r2SCAN meta-GGA run on Cu2MnO3 (Cmc21) finished: largest atomic moment = 3.20 μB, magnetisation = 0.51 T, size of the spin polarisation at Fermi level = 100 %, lead of parallel spins over the best other order = 94 meV per magnetic atom
r2SCAN meta-GGA run on Ni2La2Ca (R-3m) finished: largest atomic moment = 0.27 μB, magnetisation = 0.03 T, size of the spin polarisation at Fermi level = 8 %, lead of parallel spins over the best other order = 7.6 meV per magnetic atom
r2SCAN+U run on ThMnI6 (R-3) finished: largest atomic moment = 4.65 μB, magnetisation = 0.00 T, lead of parallel spins over the best other order = -1 meV per magnetic atom
r2SCAN+U run on Co2NaF6 (C2) (remark: the magnetic order is undecided) finished: largest atomic moment = 3.14 μB, magnetisation = 0.00 T, lead of parallel spins over the best other order = -20 meV per magnetic atom
DFT (PBEsol) run on MnU2O6 (Immm) (remark: the magnetic order is undecided) finished: largest atomic moment = 4.16 μB, magnetisation = 0.22 T, size of the spin polarisation at Fermi level = 100 %, lead of parallel spins over the best other order = -2 meV per magnetic atom
r2SCAN meta-GGA run on RuCo2Mn3As3 (Amm2) finished: largest atomic moment = 3.75 μB, magnetisation = 1.19 T, size of the spin polarisation at Fermi level = 13 %, lead of parallel spins over the best other order = 8 meV per magnetic atom
r2SCAN+U run on Tc3Cr2Mg3O12 (R3) finished: largest atomic moment = 2.43 μB, magnetisation = 0.00 T, lead of parallel spins over the best other order = -89 meV per magnetic atom
r2SCAN meta-GGA run on KOsO4H2 (C2221) finished: largest atomic moment = 1.04 μB, magnetisation = 0.00 T, lead of parallel spins over the best other order = -116 meV per magnetic atom